Computed values

B2GP-PLYP-D3(BJ)//ωB97X-D3(BJ) gives gaseous Co(SiH3)⁺ (quartet, cation of: (silyl)cobalt) (remark: the doublet is spin-contaminated, so the true gap may differ much) an electronic energy of the doublet relative to the quartet of 0.17 eV. ωB97M-V//ωB97X-D3(BJ) predicts that gaseous Ru(OAc)2⁺ (quartet, cation of: bis(acetato)ruthenium) has an electronic energy of the doublet relative to the quartet of 0.25 eV. B2GP-PLYP-D3(BJ)//ωB97X-D3(BJ) gives gaseous Co(MeCp)(CO)⁺ (quartet, cation of: carbonyl(methylcyclopentadienyl)cobalt) (remark: the doublet is spin-contaminated, so the true gap may differ much; a ground state's spin is unsure) an electronic energy of the doublet relative to the quartet of -0.31 eV. ωB97M-V//ωB97X-D3(BJ) gives gaseous TaCl3⁻ (quartet, anion of: tantalum trichloride) (remark: a ground state's spin is unsure) an electronic energy of the doublet relative to the quartet of 0.10 eV. r2SCAN-D4//ωB97X-D3(BJ) gives gaseous CoI⁻ (quartet, anion of: cobalt monoiodide) (remark: the doublet is spin-contaminated, so the true gap may differ much; a ground state's spin is unsure) an electronic energy of the doublet relative to the quartet of 0.40 eV. ωB97M-V//ωB97X-D3(BJ) predicts that gaseous Co(OMe)⁻ (quartet, anion of: methoxocobalt) (remark: the doublet is spin-contaminated, so the true gap may differ much) has an electronic energy of the doublet relative to the quartet of 0.61 eV. ωB97M-V//ωB97X-D3(BJ) gives gaseous RuMe2⁻ (quartet, anion of: dimethylruthenium) (remark: a ground state's spin is unsure) an electronic energy of the doublet relative to the quartet of 0.28 eV. ωB97M-V//ωB97X-D3(BJ) gives gaseous CoH⁻ (quartet, anion of: cobalt monohydride) (remark: the doublet is spin-contaminated, so the true gap may differ much; a ground state's spin is unsure) an electronic energy of the doublet relative to the quartet of 0.26 eV. r2SCAN-D4//ωB97X-D3(BJ) gives gaseous WCl3(OH)⁻ (quartet, anion of: trichloro(hydroxo)tungsten) (remark: the doublet is spin-contaminated, so the true gap may differ much) an electronic energy of the doublet relative to the quartet of 0.28 eV. B2GP-PLYP-D3(BJ)//ωB97X-D3(BJ) predicts that gaseous VOBr⁻ (quartet, anion of: bromooxovanadium) (remark: the doublet is spin-contaminated, so the true gap may differ much) has an electronic energy of the doublet relative to the quartet of 0.47 eV. r2SCAN-D4//ωB97X-D3(BJ) predicts that gaseous RhH2F⁺ (quartet, rearranged, cation of: fluorodihydridorhodium) (remark: a ground state's spin is unsure) has an electronic energy of the doublet relative to the quartet of 0.11 eV. ωB97M-V//ωB97X-D3(BJ) gives gaseous MoI4⁻ (quartet, anion of: molybdenum tetraiodide) (remark: the doublet is spin-contaminated, so the true gap may differ much) an electronic energy of the doublet relative to the quartet of 0.44 eV. ωB97M-V//ωB97X-D3(BJ) predicts that gaseous VOF⁻ (quartet, anion of: fluorooxovanadium) (remark: the doublet is spin-contaminated, so the true gap may differ much) has an electronic energy of the doublet relative to the quartet of 0.36 eV. B2GP-PLYP-D3(BJ)//ωB97X-D3(BJ) gives gaseous MoCp(NH2)2 (name: diamido(cyclopentadienyl)molybdenum) (remark: a ground state's spin is unsure) an electronic energy of the doublet relative to the quartet of 0.03 eV. ωB97M-V//ωB97X-D3(BJ) gives gaseous WCl3 (name: tungsten trichloride) (remark: the doublet is spin-contaminated, so the true gap may differ much) an electronic energy of the doublet relative to the quartet of 0.48 eV. PBE0-D3(BJ)//ωB97X-D3(BJ) predicts that gaseous NbH2 (name: niobium dihydride) (remark: the doublet is spin-contaminated, so the true gap may differ much) has an electronic energy of the doublet relative to the quartet of 0.54 eV.